Task: estimate the G0W0 from r2SCAN (with r2SCAN's spin-orbit coupling added) result for Cd$_3$Se$_2$S [No. 9].
Answer: calculated spin-orbit-corrected G0W0 minimum direct gap 1.81 eV and calculated direct QP gap minus fundamental QP gap (G_0W_0, SOC included) 0.00 eV